DFT results

At the r2SCAN + T-matrix and Boltzmann transport level, Li_{C} in 3C-SiC (space group F4̄3m, cubic) (charge +3, Li relaxed off the site, like an interstitial beside a vacancy, no free-carrier scattering, 1e20 defects/cm³) (remark: this method missed its lab check on dopants that give free carriers) shows an average phonon-defect scattering rate at 2 THz due to the mass difference only of 0.0021 ns⁻¹, an average phonon-defect scattering rate at 3 THz due to the mass difference only of 0.011 ns⁻¹, an average phonon-defect scattering rate at 4 THz due to the mass difference only of 0.035 ns⁻¹, an average phonon-defect scattering rate at 6 THz due to the mass difference only of 0.19 ns⁻¹, an average phonon-defect scattering rate at 8 THz due to the mass difference only of 0.75 ns⁻¹ and an average phonon-defect scattering rate at 12 THz due to the mass difference only of 1.4 ns⁻¹.
According to r2SCAN + T-matrix and Boltzmann transport, Sc_{Si} in diamond cubic Si (charge +1, Sc relaxed off the site, no free-carrier scattering, 1e20 defects/cm³) (remark: this method missed its lab check on dopants that give free carriers; rough, as its electronic state depends on the k-points; rough, as an atom is too loosely held to be harmonic; sensitive to a small gap between the defect's levels) has an average phonon-defect scattering rate at 1 THz due to the mass difference only of 0.0098 ns⁻¹, an average phonon-defect scattering rate at 1.5 THz due to the mass difference only of 0.055 ns⁻¹, an average phonon-defect scattering rate at 2 THz due to the mass difference only of 0.21 ns⁻¹, an average phonon-defect scattering rate at 3 THz due to the mass difference only of 2.2 ns⁻¹, an average phonon-defect scattering rate at 4 THz due to the mass difference only of 15 ns⁻¹ and an average phonon-defect scattering rate at 6 THz due to the mass difference only of 12 ns⁻¹.